Calculated properties

Calculations on an O atom (bonded to 1 In and 2 Ga; 2.61 Å from the defect) at interstitial H (charge -1; as H on metal; nearest metals Ga at 1.5 Å, In at 2.3 Å, Zn at 2.5 Å, Zn at 2.5 Å and Zn at 3.1 Å) in amorphous InGaZnO_x (In/Ga/Zn molar ratio 1/1/4) with HSE06 on r2SCAN geometries (remark: such values missed their lab check; a learned potential made the glass; usually not the lowest form at this charge; includes a lasting rearrangement of the glass) yield a quadrupole coupling C_Q of ¹⁷O of 5.23 MHz.
Calculations on an O atom (bonded to 4 In at 2.16 to 2.23 Å) (the higher in coupling of 2 such) in amorphous InGaZnO_x (In/Ga/Zn molar ratio 10/1/1) (defect-free, quenched sample 2) with r²SCAN (remark: such values missed their lab check; a learned potential made the glass) yield a quadrupole coupling C_Q of ¹⁷O of 1.62 MHz and a field-gradient asymmetry η of 0.59.
Calculations on an O atom (bonded to 2 In and 2 Zn; 3.91 Å from the defect) at an O vacancy holding one H (charge -1; as H on metal; the missing O was bonded to 1 In and 3 Zn; nearest metals Zn at 1.5 Å, Zn at 1.7 Å, Zn at 1.8 Å, Zn at 2.6 Å and Zn at 2.9 Å) in amorphous In-Zn mixed oxide with a molar In-to-Zn ratio of 1:3 with LAK on r2SCAN geometries (remark: such values missed their lab check; a learned potential made the glass; metals trap two of the electrons, and in HSE06 such forms are almost never as stable as charge +1; the sign means little, as η is near 1) yield a quadrupole coupling C_Q of ¹⁷O of -2.04 MHz.
Calculations on an O atom (bonded to 1 In and 2 Zn at 1.89 to 2.09 Å) in amorphous In-Ga-Zn oxide (In:Ga:Zn = 5:1:6) (defect-free, quenched sample 3) with r²SCAN (remark: such values missed their lab check; a learned potential made the glass) yield a quadrupole coupling C_Q of ¹⁷O of 4.80 MHz and a field-gradient asymmetry η of 0.45.
Calculations on an O atom (bonded to 2 Ga and 1 Zn; 3.95 Å from the defect) at an O vacancy holding two H (charge +2; as one H on metal and a hydroxyl; the missing O was bonded to 1 In, 1 Ga and 2 Zn; nearest metals Ga at 1.8 Å, In at 2.1 Å, Zn at 2.4 Å, Zn at 2.5 Å and In at 3.5 Å) in a-InGaZnO4 obtained at a quenching rate of 270 K ps⁻¹ with LAK on r2SCAN geometries (remark: such values missed their lab check; a learned potential made the glass) yield a quadrupole coupling C_Q of ¹⁷O of -3.64 MHz.
Calculations on an O atom (bonded to 3 In at 2.05 to 2.20 Å) in amorphous InGaZnO_x (In/Ga/Zn molar ratio 2/1/1) (defect-free, quenched sample 1) with r2SCAN with semicore states (remark: such values missed their lab check; a learned potential made the glass; the sign means little, as η is near 1) yield a quadrupole coupling C_Q of ¹⁷O of -3.93 MHz.
With r²SCAN, we obtain for an O atom (bonded to 2 In and 1 Ga; 2.47 Å from the defect) at an O vacancy (charge +2; the missing O was bonded to 4 In; nearest metals In at 2.1 Å, In at 2.4 Å, In at 2.5 Å, In at 2.6 Å and Zn at 3.7 Å) in amorphous In-Ga-Zn oxide (In:Ga:Zn = 5:1:3) (remark: such values missed their lab check; a learned potential made the glass) a quadrupole coupling C_Q of ¹⁷O of 6.59 MHz and a field-gradient asymmetry η of 0.38.
Calculations on an O atom (bonded to 3 In and 1 Zn; 3.47 Å from the defect) at an O vacancy (charge +2; the missing O was bonded to 3 In and 1 Zn; nearest metals Zn at 2.1 Å, In at 2.2 Å, In at 2.5 Å, In at 2.7 Å and Zn at 3.4 Å) in amorphous In-Zn mixed oxide with a molar In-to-Zn ratio of 1:1 with LAK on r2SCAN geometries (remark: such values missed their lab check; a learned potential made the glass) yield a quadrupole coupling C_Q of ¹⁷O of 2.13 MHz.
Calculations on an O atom (bonded to 2 In and 2 Ga at 1.90 to 2.23 Å) in amorphous In-Ga mixed oxide with a molar In-to-Ga ratio of 1:2 (defect-free, quenched sample 1) with LAK on r2SCAN geometries (remark: such values missed their lab check; a learned potential made the glass) yield a quadrupole coupling C_Q of ¹⁷O of -2.75 MHz.
Calculations on an O atom (bonded to 1 In and 2 Ga at 1.84 to 2.13 Å) in amorphous In-Ga-Zn oxide (In:Ga:Zn = 3:2:1) (defect-free, quenched sample 2) with LAK on r2SCAN geometries (remark: such values missed their lab check; a learned potential made the glass) yield a quadrupole coupling C_Q of ¹⁷O of -4.43 MHz.
With r²SCAN, we obtain for an O atom (bonded to 3 In and 1 Ga; 3.03 Å from the defect) at interstitial H (charge +1; as a hydroxyl; nearest metals Ga at 2.5 Å, Ga at 2.6 Å, Ga at 2.6 Å, In at 2.8 Å and In at 2.9 Å) in amorphous In-Ga oxide (In:Ga = 2:1) (remark: such values missed their lab check; a learned potential made the glass) a quadrupole coupling C_Q of ¹⁷O of -2.87 MHz and a field-gradient asymmetry η of 0.42.
With HSE06 on r2SCAN geometries, we obtain for an O atom (bonded to 3 In and 1 Zn; 3.49 Å from the defect) at interstitial H (charge +1; as a hydroxyl; nearest metals Zn at 2.4 Å, In at 2.4 Å, In at 2.7 Å, In at 2.8 Å and In at 3.0 Å) in amorphous In-Ga-Zn oxide (In:Ga:Zn = 4:2:3) (remark: such values missed their lab check; a learned potential made the glass) a quadrupole coupling C_Q of ¹⁷O of 3.39 MHz.